Computed values

According to transition-state theory on r2SCAN+rVV10, the reaction [CH3O3S]* + Ru(tmm)(CO)3 → [CH3O3S]Ru(tmm)(CO)2* + CO (Ru(tmm)(CO)3 = tricarbonyl(trimethylenemethane)ruthenium) at a full inhibitor layer of methanesulfonic acid (bound by MeSO3H → CH3SO3* + ½ H2; 5.4 per nm²) on bare Cu(111) slab (1.48 nm² cell, gas at 10 Pa) (remark: not checked against measurements; an unconfirmed saddle; the reference layer relaxed to a lower form; with estimated vibrations) has an Arrhenius activation energy referenced to the adsorbed state at 250 °C of 1.87 eV, a log10(ν / s⁻¹) of the reaction out of the adsorbed state at 250 °C of 13.0, a log10 of the surface reaction rate constant relative to the adsorbed state, k in s⁻¹, T = 250 °C of -5.0, a common logarithm of the rate coefficient for the reverse process (per second) at 250 °C of 7.5 and a log10 of the reaction probability per surface collision at 250 °C of -18.8. According to transition-state theory on ωB97M-V//r2SCAN+rVV10, the reaction Si-H* + aniline → Si-NHPh* + H2 on Si(110) at 1 ML H coverage (one H on every top-layer Si) (1.25 nm² cell, gas at 10 Pa) (remark: r2SCAN+rVV10 missed its lab check on sticking probabilities; with estimated vibrations) has an Arrhenius activation energy referenced to the adsorbed state at 250 °C of 2.26 eV, a log10 of the surface reaction rate constant relative to the adsorbed state, k in s⁻¹, T = 250 °C of -10.3, a common logarithm of the rate coefficient for the reverse process (per second) at 250 °C of -9.0 and a log10 of the reaction probability per surface collision at 250 °C of -22.3. According to transition-state theory on HSE06-D3(BJ)//r2SCAN+rVV10, the reaction O-H* + SiMe3(NMe2) → O-SiMe3* + HNMe2 (SiMe3(NMe2) = (dimethylamino)trimethylsilane) on OH-terminated amorphous Ta2O5 (4.7 OH nm⁻²) (1.27 nm² cell, gas at 10 Pa) (remark: r2SCAN+rVV10 missed its lab check on sticking probabilities; a lower path may exist; one patch of a glass that a learned potential made; the slab has a lower form; with estimated vibrations) has an Arrhenius activation energy referenced to the adsorbed state at 250 °C of 0.65 eV, a log10 of the surface reaction rate constant relative to the adsorbed state, k in s⁻¹, T = 250 °C of 8.4, a common logarithm of the rate coefficient for the reverse process (per second) at 250 °C of 4.0 and a log10 of the reaction probability per surface collision at 250 °C of -0.1. According to transition-state theory on r2SCAN+rVV10, the reaction C2H3O2* + H2 → AcOH + H* at a full inhibitor layer of acetic acid (bound by AcOH + OH* → C2H3O2* + H2O; 5.7 per nm²) on wurtzite-structure (B4) CoO(0001) with 5.7 bridging OH per nm², standing in for the native oxide of cobalt (1.40 nm² cell, gas at 10 Pa) (remark: this method missed its lab check on layers' densities and losses; a higher saddle may lie on the way; the saddle may be that of another motion; the top comes before the co-reactant splits) has an Arrhenius activation energy referenced to the adsorbed state at 250 °C of 0.90 eV, a log10(ν / s⁻¹) of the reaction out of the adsorbed state at 250 °C of 11.9, a log10 of the surface reaction rate constant relative to the adsorbed state, k in s⁻¹, T = 250 °C of 3.3, a common logarithm of the rate coefficient for the reverse process (per second) at 250 °C of 10.9 and a log10 of the reaction probability per surface collision at 250 °C of -17.8. At the transition-state theory on ωB97M-V//r2SCAN+rVV10 level, the reaction O-H* + Mo(NMe2)4 → O-Mo(NMe2)3* + HNMe2 (Mo(NMe2)4 = tetrakis(dimethylamido)molybdenum) at a full inhibitor layer of (dimethylamino)trimethylsilane (bound by SiMe3(NMe2) + H* → SiC3H9* + C2H7N; 2.8 per nm²) on OH-terminated amorphous SiO2 (4.1 OH nm⁻²) (1.45 nm² cell, gas at 10 Pa) (remark: not checked against measurements; from a constrained structure, not a true saddle; one patch of a glass that a learned potential made; the slab has a lower form; with estimated vibrations) shows an Arrhenius activation energy referenced to the adsorbed state at 250 °C of 2.31 eV, a log10 of the surface reaction rate constant relative to the adsorbed state, k in s⁻¹, T = 250 °C of -12.4, a common logarithm of the rate coefficient for the reverse process (per second) at 250 °C of 4.6 and a log10 of the reaction probability per surface collision at 250 °C of -26.1. According to transition-state theory on rev-vdW-DF2//r2SCAN+rVV10, the reaction O-H* + AlMe2(OiPr) → O-AlMe(OiPr)* + CH4 (AlMe2(OiPr) = isopropoxodimethylaluminium) at a full inhibitor layer of bis(dimethylamino)dimethylsilane (bound by SiMe2(NMe2)2 + H* → SiC4H12N* + C2H7N; 1.8 per nm²), less one molecule per cell, on amorphous Al2O3 with 7.2 OH per nm² (1.11 nm² cell, gas at 10 Pa) (remark: not checked against measurements; one patch of a glass that a learned potential made; the slab has a lower form; with estimated vibrations) has an Arrhenius activation energy referenced to the adsorbed state at 250 °C of 0.52 eV, a log10 of the surface reaction rate constant relative to the adsorbed state, k in s⁻¹, T = 250 °C of 8.9, a common logarithm of the rate coefficient for the reverse process (per second) at 250 °C of -1.0 and a log10 of the reaction probability per surface collision at 250 °C of 0.0. At the transition-state theory on HSE06-D3(BJ)//r2SCAN+rVV10 level, the reaction O-H* + Ru(EtCp)2 → O-Ru(EtCp)* + EtCpH (Ru(EtCp)2 = bis(ethylcyclopentadienyl)ruthenium) at a full inhibitor layer of bis(dimethylamino)dimethylsilane (bound by SiMe2(NMe2)2 + H* → SiC4H12N* + C2H7N; 1.7 per nm²) on amorphous HfO2 with 6.7 OH per nm² (1.19 nm² cell, gas at 10 Pa) (remark: not checked against measurements; a surface atom is drawn up, over an unknown barrier; an unconfirmed saddle; one patch of a glass that a learned potential made; with estimated vibrations) shows an Arrhenius activation energy referenced to the adsorbed state at 250 °C of 4.02 eV, a log10 of the surface reaction rate constant relative to the adsorbed state, k in s⁻¹, T = 250 °C of -26.3, a common logarithm of the rate coefficient for the reverse process (per second) at 250 °C of 8.3 and a log10 of the reaction probability per surface collision at 250 °C of -37.0. According to transition-state theory on optB88-vdW//r2SCAN+rVV10, the reaction [C4H9S]* + WCl5 → Cl* + [C4H9S]WCl4 at a full inhibitor layer of butanethiol (bound by BuSH → C4H9S* + ½ H2; 5.6 per nm²) on bare TiN(100) surface (1.78 nm² cell, gas at 10 Pa) (remark: not checked against measurements; from a constrained structure, not a true saddle; other bonds change too; the reference layer relaxed to a lower form; the top may be a constrained point on the way into the layer; with estimated vibrations) has an Arrhenius activation energy referenced to the adsorbed state at 400 °C of 2.81 eV, a log10 of the surface reaction rate constant relative to the adsorbed state, k in s⁻¹, T = 400 °C of -8.9 and a log10 of the reaction probability per surface collision at 400 °C of -21.4. At the transition-state theory on r2SCAN+rVV10 level, the reaction Si(nPr)Cl3 → SiC3H7* + Cl* + Cl* + Cl* (Si(nPr)Cl3 = trichloro(propyl)silane) on bare W(110) slab (1.13 nm² cell, gas at 10 Pa) (remark: this method missed its lab check on sticking probabilities; a higher saddle may lie on the way; an approximate top, which may be no true saddle; with estimated vibrations) shows an Arrhenius activation energy referenced to the adsorbed state at 250 °C of 0.17 eV, a log10(ν / s⁻¹) of the reaction out of the adsorbed state at 250 °C of 12.2, a log10 of the surface reaction rate constant relative to the adsorbed state, k in s⁻¹, T = 250 °C of 10.5, a common logarithm of the rate coefficient for the reverse process (per second) at 250 °C of -34.7 and a log10 of the reaction probability per surface collision at 250 °C of 0.0. At the transition-state theory on r2SCAN+rVV10 level, the reaction SiMe3Cl → SiMe3* + Cl* (SiMe3Cl = chlorotrimethylsilane) on bare Mo(110) slab (1.12 nm² cell, gas at 10 Pa) (remark: this method missed its lab check on sticking probabilities) shows an Arrhenius activation energy referenced to the adsorbed state at 250 °C of 0.36 eV, a log10(ν / s⁻¹) of the reaction out of the adsorbed state at 250 °C of 12.1, a log10 of the surface reaction rate constant relative to the adsorbed state, k in s⁻¹, T = 250 °C of 8.6, a common logarithm of the rate coefficient for the reverse process (per second) at 250 °C of -7.6 and a log10 of the reaction probability per surface collision at 250 °C of -0.5. According to transition-state theory on rev-vdW-DF2//r2SCAN+rVV10, the reaction [C3H6Cl2Si]H* + RuO4 → [C3H6Cl2Si]ORuO2(OH)* at a full inhibitor layer of trichloro(propyl)silane (bound by Si(nPr)Cl3 + H* → SiC3H7Cl2* + HCl; 2.6 per nm²), less one molecule per cell, on amorphous Si3N4 with surface densities of 4.3 NH2 and 4.3 NH per nm² (1.16 nm² cell, gas at 10 Pa) (remark: not checked against measurements; from a constrained structure, not a true saddle; its edge-sharing tetrahedra may be unusually reactive; one patch of a glass that a learned potential made; the slab has a lower form; with estimated vibrations) has an Arrhenius activation energy referenced to the adsorbed state at 250 °C of 1.00 eV, a log10 of the surface reaction rate constant relative to the adsorbed state, k in s⁻¹, T = 250 °C of 1.7, a common logarithm of the rate coefficient for the reverse process (per second) at 250 °C of 0.1 and a log10 of the one-way (forward) rate per site in s⁻¹ at 250 °C, with no reverse reaction of -6.6. At the transition-state theory on r2SCAN+rVV10 level, the reaction HfCl4 → HfCl3* + Cl* at a full inhibitor layer of trichloro(propyl)silane (bound by Si(nPr)Cl3 → SiC3H7Cl* + 2 Cl*; 1.3 per nm²), less one molecule per cell, on bare Ru(0001) (1.57 nm² cell, gas at 10 Pa) (remark: not checked against measurements; an unconfirmed saddle; the inhibitors move aside, over an unknown barrier; with estimated vibrations) shows an Arrhenius activation energy referenced to the adsorbed state at 250 °C of 0.19 eV, a log10(ν / s⁻¹) of the reaction out of the adsorbed state at 250 °C of 13.1, a log10 of the surface reaction rate constant relative to the adsorbed state, k in s⁻¹, T = 250 °C of 11.3, a common logarithm of the rate coefficient for the reverse process (per second) at 250 °C of 11.5 and a log10 of the one-way (forward) rate per site in s⁻¹ at 250 °C, with no reverse reaction of 4.1. At the transition-state theory on ωB97M-V//r2SCAN+rVV10 level, the reaction N-H* + MoO2(acac)2 → N-MoO(OH)(acac)2* (MoO2(acac)2 = bis(acetylacetonato)dioxomolybdenum) on AlN(0001), with NH2 on three in four of the top Al atoms and NH3 on the rest (1.00 nm² cell, gas at 10 Pa) (remark: r2SCAN+rVV10 missed its lab check on sticking probabilities; a higher saddle may lie on the way; crowded by its periodic images; other bonds change too; the polar slab has an unscreened field; with estimated vibrations) shows an Arrhenius activation energy referenced to the adsorbed state at 250 °C of 1.48 eV, a log10 of the surface reaction rate constant relative to the adsorbed state, k in s⁻¹, T = 250 °C of -3.2, a common logarithm of the rate coefficient for the reverse process (per second) at 250 °C of 2.6 and a log10 of the one-way (forward) rate per site in s⁻¹ at 250 °C, with no reverse reaction of -8.4. At the transition-state theory on rev-vdW-DF2//r2SCAN+rVV10 level, the reaction MoO2Cl2 → MoO2Cl* + Cl* at a full inhibitor layer of 3-hexyne (bound by hexyne → C6H9* + H*; 2.6 per nm²), less one molecule per cell, on bare C54-TiSi2(001) (1.57 nm² cell, gas at 10 Pa) (remark: not checked against measurements; its electronic state is in doubt; the slab has a lower form; with estimated vibrations) shows an Arrhenius activation energy referenced to the adsorbed state at 400 °C of 1.22 eV, a log10 of the surface reaction rate constant relative to the adsorbed state, k in s⁻¹, T = 400 °C of 4.1 and a log10 of the one-way (forward) rate per site in s⁻¹ at 400 °C, with no reverse reaction of 3.8. At the transition-state theory on optB88-vdW//r2SCAN+rVV10 level, the reaction O-H* + Ru(dmpd)2 → O-Ru(dmpd)* + Hdmpd (Ru(dmpd)2 = bis(2,4-dimethylpentadienyl)ruthenium) on OH-terminated amorphous TiO2 (4.1 OH nm⁻²) (1.46 nm² cell, gas at 10 Pa) (remark: r2SCAN+rVV10 missed its lab check on sticking probabilities; one patch of a glass that a learned potential made) shows an Arrhenius activation energy referenced to the adsorbed state at 250 °C of 0.56 eV, a log10 of the surface reaction rate constant relative to the adsorbed state, k in s⁻¹, T = 250 °C of 6.6, a common logarithm of the rate coefficient for the reverse process (per second) at 250 °C of 6.0 and a log10 of the one-way (forward) rate per site in s⁻¹ at 250 °C, with no reverse reaction of 4.1. According to transition-state theory on r2SCAN+rVV10, the reaction Ru(chd)(CO)3 → Ru(chd)(CO)2* + CO (Ru(chd)(CO)3 = tricarbonyl(1,3-cyclohexadiene)ruthenium) on hydroxylated monoclinic ZrO2(-111) facet bearing 4.5 bridging OH groups per square nanometer (1.33 nm² cell, gas at 10 Pa) (remark: this method missed its lab check on sticking probabilities) has an Arrhenius activation energy referenced to the adsorbed state at 250 °C of 1.30 eV, a log10(ν / s⁻¹) of the reaction out of the adsorbed state at 250 °C of 12.8, a log10 of the surface reaction rate constant relative to the adsorbed state, k in s⁻¹, T = 250 °C of 0.2, a common logarithm of the rate coefficient for the reverse process (per second) at 250 °C of 7.6 and a log10 of the reaction probability per surface collision at 250 °C of -10.6.